DFT (r2SCAN) run on Au3Cu intermetallic (I4/mmm), -1.2% (100) biaxial strain finished: density of electronic states g(E) within roughly 0.2 eV on either side of the Fermi level = 0.275 states/eV per atom, mean magnitude of the group velocity on the Fermi surface = 11.74 10⁵ m/s, elastic strain energy = 0.402 meV/atom, mean biaxial stress (tension positive) = -0.551 GPa
BLYP run on CoCu2In2 (P3m1), at 16 GPa finished: density of electronic states g(E) within roughly 0.2 eV on either side of the Fermi level = 0.684 states/eV per atom, maximum local spin moment = 0.000 μB
DFT-PBEsol run on YPd2In intermetallic (P6_3/mmc), at p = 9 GPa finished: density of electronic states g(E) within roughly 0.2 eV on either side of the Fermi level = 0.554 states/eV per atom
optB88-vdW run on Ti3Te5Se (R3) finished: density of electronic states g(E) within roughly 0.2 eV on either side of the Fermi level = 0.498 states/eV per atom
vdW-DF3-opt2 run on Ti2CuAl (Amm2), on the lattice of Sc2CuAl finished: density of electronic states g(E) within roughly 0.2 eV on either side of the Fermi level = 1.441 states/eV per atom, mean magnitude of the group velocity on the Fermi surface = 1.843 10⁵ m/s
DFT-PBEsol run on ScLaRu2Sn2 intermetallic (P4mm) finished: density of electronic states g(E) within roughly 0.2 eV on either side of the Fermi level = 0.608 states/eV per atom, GH = 24.74 GPa, aggregate Young's modulus Y (VRH) = 66.97 GPa, elastic modulus C11 = 155.9 GPa, elastic modulus C12 = 74.25 GPa, elastic modulus C13 = 41.08 GPa
AM05 run on cadmium zinc lead arsenide CdZnPb2As4 (I-4), using the MgZnPb2As4 cell parameters finished: density of electronic states g(E) within roughly 0.2 eV on either side of the Fermi level = 0.074 states/eV per atom
r²SCAN+SOC run on hafnium niobium nitride Hf2NbN3 (Immm) finished: density of electronic states g(E) within roughly 0.2 eV on either side of the Fermi level = 0.290 states/eV per atom